Simulation summary

r2SCAN+rVV10 run on one H₂O molecule + free-standing holey graphene (six-atom ring vacancy, 6 rim atoms each decorated with a single H), bound by physisorption finished: centre-of-mass distance to the sheet's mid-plane = 1.83 Å, lateral distance of the center of mass from the defect center = 0.11 Å, angle between the line from the molecule's O to the mean of its H and the normal that points away from the sheet = 29 degrees, net Bader charge on the molecule = 0.01 e, closest O(molecule)···H(sheet) contact = 2.48 Å, longest O-H bond length in the molecule = 0.966 Å